At the ωB97X-D3(BJ) level, gaseous GaMe2(NHtBu)⁻ (doublet, anion of: (tert-butylamido)dimethylgallium) (remark: the ion is at best metastable) shows a Ga Hirshfeld charge of 0.09 e, a q_Hirshfeld per Me ligand of -0.33 e, a Hirshfeld charge on the tert-butylamido ligand of -0.43 e, a Hirshfeld spin density on Ga of 0.66, an unpaired spin population on each methyl ligand from Hirshfeld analysis of 0.09 and a Hirshfeld spin population on the tert-butylamido ligand of 0.14.